Computed values

* V_N near the interfaces of SiO2 on polar-terminated GaN, 3.9 Å into the GaN from interface 1, the Ga face, (0001), of GaN against SiO2, total charge +1, reaction: the N vacancy + H2 → 2 H on its cations: hybrid DFT (HSE06) (remark: one path at one site in one model; the H2 is bound to the site; the products have a lower arrangement; not checked against measurements) backward barrier 1.93 eV, ΔE_rxn -1.83 eV
* zinc-blende SiGe (F-43m, #216), substitutional Sn impurity at the Ge site adjacent to a Si vacancy (SnGe–VSi), an ordered alloy, charge -1, spin 1/2, about Cs symmetry, nucleus: Ge with 3 Si at 2.39 to 2.45 Å and 1 Sn at 3.02 Å, with the most spin, mean of 2 alike: hybrid DFT (HSE06) (remark: sensitive to the k-mesh; the isotropic part lacks core polarization) ⁷³Ge hyperfine principal value A1 (ordered by increasing magnitude) -80.4 MHz, ⁷³Ge principal hyperfine coupling constant of intermediate magnitude -80.9 MHz, principal ⁷³Ge HFCC of greatest magnitude -110 MHz
* Co atom migration along the coincidence-matched Ir(111)/TiN(111) heterointerface with Ti-terminated TiN, 16:13 coincidence cell, rotation angle 13.9°, TiN strained by 0.8% and 0.8%: DFT-PBEsol (remark: the same calculation in r2SCAN missed its lab check; an idealized interface) Em(Co_Ir–V_Ir) along [-101] 2.76 eV, Em(Co_Ir–V_Ir) along [1-21] 2.76 eV
* alpha-quartz SiO2 (P3221), Mg on Si's site next to Mg on Si's site, charge -1, spin 1/2, about C1 symmetry, nucleus: Si with 4 O at 1.60 to 1.61 Å, 6.6 Å from the atom with the most spin: hybrid DFT (HSE06) (remark: the isotropic part lacks core polarization) isotropic ²⁹Si hyperfine parameter A_iso -0.49 MHz, axial component b of the ²⁹Si hyperfine tensor (A∥ = a + 2b) -0.09 MHz
* Ge(100)-(2×1), with one F on each dimer atom, etch step (*Ge)GeF3 + HCl(g) → *GeH + GeClF3(g) (HCl breaking the last Ge-Ge back bond; once the site has reacted with 2 F2), 1.28 nm² cell: transition-state theory on r2SCAN+rVV10 (remark: this method missed its lab check on barriers; other bonds change too; the products lie above the transition state) base-10 logarithm of the reaction rate in s⁻¹ per unoccupied site, starting from the gaseous reactant at 1 Torr and 25 °C -17.0, base-10 logarithm of the reaction rate in s⁻¹ per unoccupied site, starting from the gaseous reactant at 1 Torr and 250 °C -8.7, base-10 logarithm of the reaction rate in s⁻¹ per unoccupied site, starting from the gaseous reactant at 1 Torr and 600 °C -4.1, decadic logarithm of the barrier-crossing rate constant in s⁻¹ from the adsorbed state at 25 °C -13.4, decadic logarithm of the barrier-crossing rate constant in s⁻¹ from the adsorbed state at 250 °C -2.4, decadic logarithm of the barrier-crossing rate constant in s⁻¹ from the adsorbed state at 600 °C 3.5
* reaction Ti(CH2)(CH3)Cp2* → Ti(CH3)Cp2* + CH2* on Si/Ti-terminated Ti5Si3(0001): RPBE//rev-vdW-DF2 (remark: this method puts whole depositions too far uphill; a bond is so stretched that an adsorbate may be little more than its pieces; the program warned about an electronic state; an adsorbate's ring lies on the surface, and has nearly left its metal) surface reaction energy ΔE, each adsorbate in its own cell -1.60 eV
* initially bare W(110), then modified (added F: 4.7 per nm²), recoil ejection of F from the surface, kick along the outward normal to the F atom, which has 3 F-W bonds to the surface and lies 0.12 Å below the highest atom, 0.85 nm² cell at 0 K: r2SCAN molecular dynamics (remark: this method missed its lab check on differences between elements' cohesive energies; from the kinematics of one elastic head-on hit from behind, so not a sputtering threshold) He ion energy required to give the threshold recoil in a head-on elastic collision 9.18 eV, Ne ion energy required to give the threshold recoil in a head-on elastic collision 5.28 eV, Ar ion energy required to give the threshold recoil in a head-on elastic collision 6.04 eV, Kr ion energy required to give the threshold recoil in a head-on elastic collision 8.76 eV, Xe ion energy required to give the threshold recoil in a head-on elastic collision 12.0 eV, electron beam energy at the knock-on threshold 43.8 keV
* amorphous Si3N4 with 4.3 NH2 and 4.3 NH per nm², band of the antisymmetric Si-N stretch of N bonded to Hf and three Si (the lower in wavenumber of 2 such; one mode per cell) at the reacting site after the step N-H* + HfCl4 → N-HfCl3* + HCl, 1.2 nm² cell: DFT-PBEsol (remark: not checked against measurements; one small patch, and a learned potential made the glass; the product may have lower forms; rough, from few k-points) absolute IR intensity A per cell (E ∥ surface, both directions summed) 760 km/mol
* H-decorated V_Si near the Si3N4/Si(001) interface, 3.8 Å on the silicon side of interface no. 1: hybrid DFT (HSE06) (remark: one site in one model) net spin polarization N↑ − N↓ in charge state +3 0.00 μ_B, H–Si bond length, the shortest bond of the H atom, in charge state +3 1.515 angstrom, IAO partial charge on H (charge state +3) -0.12 e
* C-type yttrium oxide, substitutional Hf impurity at the Y site adjacent to an O vacancy (HfY–VO), lowest formation energy configuration for each q: hybrid DFT (HSE06) (remark: not checked against measurements) lowest principal value of the elastic dipole tensor for q = -1, EF = E_VBM (positive = expansive) -3.5 eV, intermediate principal value of the elastic dipole tensor (positive = expansive) for charge state -1, Fermi level at the VBM 0.9 eV, highest elastic dipole principal value for the defect with charge -1, Fermi level at the top of the valence band (expansion positive) 2.8 eV
* tetragonal SrTiO3(001) with a TiO2 top layer, initially bare, after 2.5 HF per nm² are adsorbed, 1.21 nm² surface cell: r2SCAN+rVV10 (remark: a rebuilt layer, which a real surface needn't reach) mean net Bader charge before modification, lifted surface O atoms bonded to 1 added H atoms -1.25 e, mean Bader charge after the modification, lifted surface O bonded to 1 H of the added atoms -1.13 e, average length on the unmodified surface of the back bonds to Ti that stay intact, for surface O later lifted and bonded to 1 added H 1.956 angstrom, avg. O–Ti backbond length, post-modification (intact bonds only, raised surface O with 1 added H attached) 1.813 angstrom
* second transition state in the aqueous oxidation of the Si-Si bond of SiH(OSiH3)(SiH3)-SiH3 (a cluster model of silicon's native oxide) by H2O2 with HF, 3 further explicit waters, etchant at 1 mol/L, its parts already together, multistep oxidation; at this point: Si-O forms, Si-Si breaks, O-O breaks and 2 H transfers: B3LYP-D4/C-PCM distance between the central Si and the leaving Si 2.436 angstrom, imaginary frequency magnitude 512 1/cm